Computed values

r2SCAN meta-GGA gives polar orthorhombic (space group No. 29) ZrO<sub>2</sub> co-substituted with Y (6.25% of cation sites) and Ce (3.12% of cation sites) plus compensating O-site vacancies (1.56% of O sites) (zero stress, one Zr<sub>29</sub>Y<sub>2</sub>CeO<sub>63</sub> SQS supercell, coherent switching path through the t-phase) (remark: the same calculation in r2SCAN+rVV10 missed its lab check; real films switch at far lower fields) an E<sub>c</sub> (intrinsic, max. path slope, forward) of 7.3 MV/cm and an intrinsic coercive field from the maximum slope of the switching path, backward of 3.6 MV/cm. r2SCAN meta-GGA gives Ce-substituted Pca2₁ Hf<sub>0.5</sub>Zr<sub>0.5</sub>O<sub>2</sub>, 6.25% of cation sites ((111) film, +2% biaxial strain, Hf<sub>15</sub>Zr<sub>15</sub>Ce<sub>2</sub>O<sub>64</sub> SQS cell, homogeneous polarization switching via the tetragonal phase) (remark: the same calculation in r2SCAN+rVV10 missed its lab check; the tetragonal structure is distorted; real films switch at far lower fields) an E<sub>c</sub> (intrinsic, max. path slope, forward) of 8.5 MV/cm and an intrinsic coercive field from the maximum slope of the switching path, backward of 7.7 MV/cm. r2SCAN+rVV10 predicts that (Zn, Si)-codoped w-GaN with Zn on 25% and Si on 25% of cation sites (stress-free, one Ga<sub>24</sub>Zn<sub>12</sub>Si<sub>12</sub>N<sub>48</sub> SQS, homogeneous ferroelectric reversal along the path through the layered-hexagonal nonpolar reference) (remark: this method missed its lab check; real films switch at far lower fields) has an E<sub>c</sub> (intrinsic, max. path slope, forward) of 45.2 MV/cm and an intrinsic coercive field from the maximum slope of the switching path, backward of 46.3 MV/cm. r2SCAN+rVV10 gives the polar Pca2₁ phase of ZrO<sub>2</sub> with 12.5 cat.% La and compensating vacancies on 3.12% of O sites, the La filling adjacent cation planes perpendicular to b in turn (zero stress, Zr<sub>28</sub>La<sub>4</sub>O<sub>62</sub> supercell, homogeneous switching with the polar and spacer layers exchanging roles) (remark: this method missed its lab check; real films switch at far lower fields) an E<sub>c</sub> (intrinsic, max. path slope, forward) of 7.8 MV/cm and an intrinsic coercive field from the maximum slope of the switching path, backward of 3.6 MV/cm. r2SCAN meta-GGA predicts that Y-substituted wurtzite Ga<sub>0.75</sub>Sc<sub>0.25</sub>N (12.5% cation-site substitution) (stress-free, one Ga<sub>30</sub>Sc<sub>12</sub>Y<sub>6</sub>N<sub>48</sub> SQS, homogeneous ferroelectric reversal along the path through the layered-hexagonal nonpolar reference) (remark: the same calculation in r2SCAN+rVV10 missed its lab check; real films switch at far lower fields) has an E<sub>c</sub> (intrinsic, max. path slope, forward) of 18.7 MV/cm and an intrinsic coercive field from the maximum slope of the switching path, backward of 18.9 MV/cm. DFT-LDA gives Sc-doped wurtzite GaN with Sc on 33.3% of cation sites, filling adjacent (0001) planes one after another (Ga<sub>32</sub>Sc<sub>16</sub>N<sub>48</sub> cell at zero stress, uniform ferroelectric switching through the h-BN-like structure) (remark: the same calculation in r2SCAN+rVV10 missed its lab check; real films switch at far lower fields) an E<sub>c</sub> (intrinsic, max. path slope, forward) of 26.4 MV/cm and an intrinsic coercive field from the maximum slope of the switching path, backward of 23.6 MV/cm. DFT (PBEsol) gives Y-substituted wurtzite Al<sub>0.75</sub>Sc<sub>0.25</sub>N (8.33% cation-site substitution) ((0001)-oriented film at 0% epitaxial strain, biaxial, one Al<sub>32</sub>Sc<sub>12</sub>Y<sub>4</sub>N<sub>48</sub> special quasirandom structure, uniform switching through the hexagonal layered (h-BN-type) phase) (remark: the same calculation in r2SCAN+rVV10 missed its lab check; real films switch at far lower fields) an E<sub>c</sub> (intrinsic, max. path slope, forward) of 22.0 MV/cm and an intrinsic coercive field from the maximum slope of the switching path, backward of 20.8 MV/cm. DFT (PBEsol) predicts that polar o-Hf<sub>0.5</sub>Zr<sub>0.5</sub>O<sub>2</sub> with 6.25% of the cations replaced by Y and 1.56% of the O sites left vacant as compensation ((001)-oriented film at +2% epitaxial strain, biaxial, one Hf<sub>15</sub>Zr<sub>15</sub>Y<sub>2</sub>O<sub>63</sub> special quasirandom structure, uniform switching in which polar layers become spacers and vice versa) (remark: the same calculation in r2SCAN+rVV10 missed its lab check; probably an upper bound; real films switch at far lower fields) has an E<sub>c</sub> (intrinsic, max. path slope, forward) of 27.3 MV/cm and an intrinsic coercive field from the maximum slope of the switching path, backward of 28.9 MV/cm.